Simulation summary

[PBEsol ΔSCF on r2SCAN+rVV10 geometries] bare monoclinic HfO2(001), surface O atom (bonded to Hf, and to Al of the adsorbate; 0.7 Å above the adsorbate-free surface's top heavy atom) beside reacted AlCl3 (split into AlCl2 (on Hf and O) and Cl (on Hf)), coverage 0.95 per nm² (remark: its lab check passed, but had no case like this; the surface is metastable, as it has a lower form; other products may be lower): O 1s core ionization energy (relative to the vacuum level of the surface with no adsorbate, calibrated using one experimental peak) = 535.51 eV, O 1s chemical shift referenced to the substrate's own O 1s line = -0.67 eV
[r2SCAN+rVV10 with HSE06 band edges] ZnTe, strontium substitutional on zinc (Sr_Zn), atoms exchanged with reservoirs of the pure elements (remark: not converged with the cell's size; not checked against measurements): formation energy with the Fermi level at midgap = -0.99 eV, stable charge state q at midgap EF = 0.00 e
[PBE0-D3(BJ)/SMD//B3LYP-D4] H₂O₂-mediated oxidation of the Si-Si bond of SiH₃-SiH₃ (cluster model for Si) in water, 4 more waters included explicitly, 1 mol dm⁻³ etchant, oxidation proceeds stepwise (remark: this method missed its lab check): Gibbs free energy of activation ΔG‡ at 25 °C for the greatest climb from the reactants or any previously reached minimum = 111.0 kJ/mol, common logarithm of the transition-state theory (TST) rate per bond per second in 1 molar etchant at 25 °C = -6.7
[HSE] HfZrO₄ (Pc), yttrium substitutional on hafnium (Y_Hf), polar orthorhombic phase, Hf and Zr in alternate (001) planes, charge +1, spin 1, about C1 symmetry, nucleus: Hf with 7 O at 2.01 to 2.20 Å, 2.2 Å from the atom with the most spin (remark: a lower, rearranged state exists; the defect's images may have set the spin's place; the isotropic part lacks core polarization): principal component of A(¹⁷⁷Hf) with the smallest absolute value = -13.8 MHz, ¹⁷⁷Hf principal hyperfine coupling constant (middle by magnitude) = -14.4 MHz, largest-magnitude principal value of the ¹⁷⁷Hf hyperfine tensor = -15.3 MHz
[DD-PBE0 on HSE06 geometries] alpha-Al₂O₃ (R-3c), carbon-carbon pair (C_Al–C_Al), charge +3, spin 1/2, about C1 symmetry, nucleus: Al with 6 O at 1.83 to 2.00 Å, 1.89 Å from the atom with the most spin (remark: the isotropic part lacks core polarization): isotropic ²⁷Al HFCC = -24.2 MHz, ²⁷Al anisotropic hyperfine constant b (A∥ = a + 2b) = 1.12 MHz
[r2SCAN+rVV10] surface-fluorinated wurtzite ZnO(10-10), θ(F) = 11.9 nm⁻², ligand transfer F* + SiHCl3 → Cl* + SiHFCl2, which hands Cl to a top Zn atom (originally bonded to 4 F and 1 O), surface area of 1.34 nm² per cell (remark: this method missed its lab check on barriers; a higher saddle may lie on the way; a more strongly bound state lies off this path; includes a rearrangement after desorption; the saddle covers only a later part of the step; the surface is metastable, as it has a lower form): overall energy barrier, desorption included (largest energy rise from any state to any later state) = 0.35 eV
[r2SCAN+rVV10//rev-vdW-DF2] the reaction ZrCpCl3(g) + 2 SiH4(g) → ZrSi2(s) + CpH(g) + 2 H2(g) + 3 HCl(g) (remark: this method missed its lab check, putting depositions too far uphill): ΔE_rxn (electronic) = 3.58 eV, Gibbs reaction energy at 200 °C, all gases at 1 bar each = 1.87 eV, Gibbs reaction energy at 300 °C, all gases at 1 bar each = 1.53 eV, Gibbs reaction energy at 400 °C, all gases at 1 bar each = 1.18 eV
[r2SCAN+rVV10] La:ZrO₂ in the antipolar Pbca phase, 12.5 cation% La, with compensating V_O on 3.12% of O sites, εxx = εyy = +2% referred to the polar phase's (111) plane, this phase's own lowest-energy orientation, one SQS realization, Zr₂₈La₄O₆₂ (remark: not checked against measurements): shortest lattice parameter of the pseudocubic cell = 5.174 Å, bpc (apc ≤ bpc ≤ cpc) = 5.213 Å, longest cell edge in the pseudocubic setting = 5.309 Å
[B3LYP-D4/C-PCM with no outer waters] [Cu(C₃H₄N₂)₂(OH)(H₂O)₂]⁺(aq), square pyramidal, doublet, ligand bound by 2 ring N, protonated at ring N ×2; ligand, in any protonation state: imidazole: shortest bond length from Cu to the ligand's ring N = 1.999 Å, longest bond length from Cu to the ligand's ring N = 2.012 Å, Cu–OH distance = 1.909 Å, shortest Cu–O(water) distance = 2.116 Å, longest Cu–OH2 bond length = 2.411 Å
[PBEsol on rescaled r2SCAN geometries] TiSi₂ (Fddd), suspended (111)-oriented film, 0.87 nm in thickness,, axes labelled so that a is shortest and c longest, 14-layer slab, both surfaces Si-terminated, cut plane 0.28 Å above the next Si layer, 4.4 N atoms/nm² in an ordered overlayer on the upper surface: DOS(EF) normalised by the number of atoms in the conductor = 0.525 states/(eV atom)
[PBE0-D3(BJ) on r2SCAN+rVV10 geometries] vitreous TeO₂, reaction Te-O + HF → Te-F + H-O of one molecule with one Te-O bond, one bond selected for low ETS, r = 2.13 Å, CN(attacked Te) = 4 O, CN(leaving O) = 2 Te, θ(Te–O–Te) = 112° (remark: the same calculation in r2SCAN+rVV10 missed its lab check on reaction energies; a learned potential made the glass; the molecule splits at another bond first): E(product) − E(empty glass) − E(free molecule) = -0.72 eV
[ωB97M-V/SMD//B3LYP-D4 with no outer waters] [RuO₂(C₃H₃O₄)(OH)(H₂O)]⁰(aq), trigonal bipyramidal, triplet, ligand bound by 1 carboxyl O, protonated at carboxyl O; ligand, in any protonation state: malonate: spin density condensed to the ruthenium atom = 0.86
[HSE06 on r2SCAN geometries] amorphous In-Zn oxide (In:Zn = 1:5), Zn atom (with a share of the trapped electrons; neighbours O at 1.90 and 2.11 Å; H at 1.60 Å; nearest metal Zn at 2.88 Å; 1.6 Å from the defect) at an O vacancy with one H 2.3 Å away (charge -1; as H on metal; the missing O was bonded to 1 In and 4 Zn; the metals nearest to the vacant site are Zn at 1.5 Å, Zn at 1.7 Å, Zn at 2.0 Å, Zn at 2.4 Å and In at 2.4 Å) (remark: such values missed their lab check; a learned potential made the glass; it may ionize in a larger cell; metals trap two of the electrons, and in HSE06 such forms are almost never as stable as charge +1): QCC C_Q for Zn-67 = -40.5 MHz, quadrupole asymmetry parameter η = 0.59
[GGA-PBEsol] Sn at the Σ = 9 (221)[1-10] symmetric tilt grain boundary in fcc Rh, solute coverage of 1.15 nm⁻² (remark: the same calculation in r2SCAN missed its lab check): segregation energy at the most favorable segregation site, referenced to the lowest-energy bulk Rh site (negative means segregation is favorable) = -0.29 eV
[LAK on r2SCAN geometries] amorphous oxide with a metal composition of In:Ga:Zn = 2:1:2, O atom (bonded to 3 In and 1 Zn at 2.01 to 2.24 Å), pristine, quenched model 6 (remark: such values missed their lab check; a learned potential made the glass; the sign means little, as η is near 1): NQCC C_Q for ¹⁷O = -2.19 MHz
[ωB97X-D3(BJ)] product complex of the gas-phase protolysis Mo((CH3)3CN)2(N(CH3)2)2 + HI → Mo((CH3)3CN)2(N(CH3)2)I + HN(CH3)2, 2S+1 = 1: S_rel (298 K, 1 bar, separated reactants as zero) = -187.5 J/(mol K), Hirshfeld charge of the first reactant fragment = 0.20 e
[r²SCAN] Al₆Re (Cmcm), oxygen-vacancy pair (Oᵢ–V_Al), 8e-site Al vacancy (remark: not checked against measurements; probably only metastable against splitting into two defects): formation energy relative to the most stable O site in the extreme Al-rich limit, where a native defect has zero formation energy = 2.52 eV, formation energy relative to the most stable O site in the extreme Re-rich limit, where a native defect has zero formation energy = 2.07 eV, ΔEf relative to the most stable O site (midpoint chemical potentials) = 2.29 eV
[LAK with a full core hole on r2SCAN geometries] amorphous oxide with a metal composition of In:Ga:Zn = 3:1:1, O atom (neighbours Ga at 1.81 Å (which has 4 O), Zn at 1.99 Å (4 O), In at 2.17 Å (5 O); 2.47 Å from the defect) at an O vacancy (charge +2; the missing O was bonded to 2 In, 1 Ga and 1 Zn; nearest metals Zn at 2.3 Å, In at 2.5 Å, In at 2.7 Å, Ga at 2.9 Å and In at 3.1 Å), smeared by 1 eV, energy axis anchored to the peak position measured for ZnO (remark: not checked against measurements; a learned potential made the glass): absolute height of the 1st of 4 peaks in the oxygen K-edge absorption spectrum = 0.92 Mb, O K-edge XAS intensity at the top of peak 2 of 4 (as a cross section) = 0.68 Mb, oxygen K-edge X-ray absorption cross section at peak 3 of 4 = 0.80 Mb, O K-edge NEXAFS peak height (absolute cross section, 4th of 4 peaks) = 0.42 Mb
[r2SCAN+rVV10] perovskite-phase BaZrO₃ with Y occupying 1 of the Zr sites and F occupying 1 of the O sites in 8 formula units, lowest-energy configuration in the search, zero-stress geometry, symmetry Cm (remark: not checked against measurements): effective coordination number of Zr = 5.9, maximum displacement of zirconium atoms from their ideal sites = 0.11 Å, average length of the bonds to yttrium = 2.195 Å, minimum first-shell bond length R_min of Y = 2.150 Å, effective coordination number of Y = 6, maximum displacement of yttrium atoms from their ideal sites = 0.07 Å
[r²SCAN] titanium interstitial in methylated silica glass (SiCOH) with two methyls per three silicon atoms, +1 charge state, average over supercells (remark: not checked against measurements; the glass is a bond-switching model; an electronic state is unsure; a lower path may be missing): barrier for 10 Å migration out of its deepest site = 2.50 eV
[r2SCAN+rVV10] the 180° domain wall on (11-20) in R3c LiNbO3, the Y wall, at -2% biaxial strain across the polar axis (remark: not checked against measurements): calculated energy band gap (of a single domain, on the supercell's k-mesh) = 4.01 eV, calculated energy band gap (with the walls, on the supercell's k-mesh) = 3.55 eV, ΔEv (relative to single domain) = 0.08 eV, CBM relative to the single-domain CBM = -0.38 eV
[r²SCAN] amorphous In-Ga-Zn oxide (In:Ga:Zn = 2:1:3), O atom (bonded to 2 In and 2 Zn; 2.58 Å from the defect) at an O vacancy holding one H (charge -1; as H on metal; the missing O was bonded to 3 In and 1 Zn; nearest metals In at 2.0 Å, In at 2.1 Å, Zn at 2.4 Å, Zn at 3.2 Å and Zn at 3.2 Å) (remark: such values missed their lab check; a learned potential made the glass; it may ionize in a larger cell; metals trap two of the electrons, and in HSE06 such forms are almost never as stable as charge +1; includes a lasting rearrangement of the glass): NQCC C_Q for ¹⁷O = -3.61 MHz, quadrupole asymmetry parameter η = 0.56
[binary-encounter-Bethe (BEB) theory on G0W0 levels//ωB97X-D3(BJ)] gaseous SiF3(StBu), name: (tert-butanethiolato)trifluorosilane (remark: not checked against measurements): energy of the electron-impact ionisation cross-section maximum = 82 eV
[r2SCAN + a Boltzmann size-effect model] Pd₃Be (Cmcm), single-crystalline, (100) top surface, in-plane current with I ⟂ [001], specularity parameter p = 0 at all surfaces (remark: not checked against measurements; its bulk resistivity comes from a calculation that missed its lab check): 295 K resistivity of a square nanowire, 5 nm × 5 nm cross-section = 33.9 micro-ohm cm, 295 K resistivity of a square nanowire, 10 nm × 10 nm cross-section = 19.4 micro-ohm cm, 295 K resistivity of a square nanowire, 20 nm × 20 nm cross-section = 12.2 micro-ohm cm
[r²SCAN] substitutional nitrogen (N_O) near the interface in an amorphous SiO₂-on-InGaZnO₄ stack, both layers amorphous, layer: amorphous InGaZnO₄, distance from interface 1: 1.3 Å, bonded atoms: 1 Ga + 2 In (remark: one site in one model; shallow levels aren't counted; includes a wider rearrangement of the stack; a lower state of another sort isn't counted; a more oxidized form may be more stable): stable charge state at the VBM of amorphous InGaZnO₄ = 5 e, most stable charge state when EF lies at the CBM of a-InGaZnO₄ = -1 e
[ωB97M-V/SMD//B3LYP-D4] fourth transition state in the aqueous cleavage of the Si-Si bond of SiF2-Si on an edge of a ten-atom cage cut from silicon and capped with H, as on a (100) face (a cluster model of silicon) by F⁻ with NH4⁺, 3 further explicit waters, etchant at 1 mol/L, its parts already together, associative path; at this point: H transfer: IAO net charge q(Si) of the central atom = 1.67 e, IAO-derived partial atomic charge on the Si being displaced = -0.25 e
[RPBE//rev-vdW-DF2] reaction Ru(C6H6)(chd)* → Ru(chd)* + C6H6* on Al-terminated RuAl(100) precovered with 4.3 C2H5 per nm², 1.61 nm² cell, chd: 1,3-cyclohexadiene (remark: the barrier may be too high, as the path starts above the reactants' lowest state; the saddle has no imaginary mode on a rigid slab): ETS relative to the gas-phase reactant = 4.03 eV
[PBEsol on HSE06 geometries] bixbyite In₂O₃, gallium-oxygen pair (Ga_In–Oᵢ), charge +1, spin 1/2, on the In site with 6 O at a mean 2.19 Å, about C1 symmetry, nucleus: O with 1 O at 1.32 Å, 1 Ga at 2.01 Å and 1 In at 2.43 Å, part of the defect and with the most spin: isotropic part of the ¹⁷O hyperfine tensor = -22.1 MHz, ¹⁷O anisotropic hfi parameter (A∥ − a)/2 = -82.3 MHz, eQV_zz/h at the ¹⁷O nucleus = 12.5 MHz, atomic spin population (Voronoi partitioning) = 0.476 electrons
[r²SCAN] amorphous indium gallium oxide with an atomic In:Ga ratio of 1:5, Ga atom (bonded to 4 O; 3.79 Å from the defect) at an O vacancy (charge +2; the missing O was bonded to 3 Ga; nearest metals Ga at 1.8 Å, Ga at 1.9 Å, Ga at 3.3 Å, Ga at 3.5 Å and Ga at 3.6 Å) (remark: not checked against measurements; a learned potential made the glass; includes a lasting rearrangement of the glass; without the cell's charged background, about 0.2 eV higher per unit of positive charge; with the core hole its sign may differ): Ga 1s binding energy shift in the initial-state approximation, relative to the Ga mean in the pristine film = 0.39 eV, Ga 1s BE shift (initial state only, same atom, defective minus pristine) = 0.14 eV
[rev-vdW-DF2 on r2SCAN+rVV10 geometries] vitreous ZnSnO₃, one Ne atom (remark: not checked against measurements; a learned potential made the glass; in some cells the energy may include a settling of the glass, or a lower site may be missing): solution energy E_sol at the lowest-energy site (gas-phase reference, negative = bound, median over 3 simulation cells) = 0.70 eV
[r2SCAN molecular dynamics] AlF₃, Al primary knock-on atom (PKA), α-AlF₃ structure, struck atom bonded to 6 F, 176-atom cell, T = 0 K, recoil about 3° off [11-20] and 38° off the nearest bond vector, passing 0.2 Å from the Al atom 4.8 Å ahead (remark: not checked against measurements): threshold displacement energy for any permanent damage = 59.0 eV, threshold displacement energy for Frenkel pair formation (not necessarily involving the struck atom) = 59.0 eV
[GGA-PBEsol] 2H-MoS₂ (P6₃/mmc), oxygen-titanium pair (O_S–Ti_Mo), 2H polytype, at the measured lattice, charge -1, Cs symmetry, local vibrational mode: the highest of 3: ν_harm = 543 cm^-1